First-principles data

S3 Se1 W2 (Pmm2, no. 25), uniaxial strain ε = +2% along [001] by GFN1-xTB (tight binding) (remark: without LO-TO splitting) => highest Γ-point phonon frequency 439 cm-1
Hg1 Te2 Zn1 (P3m1, no. 156) by DFT-PBEsol (remark: without LO-TO splitting) => highest Γ-point phonon frequency 174 cm-1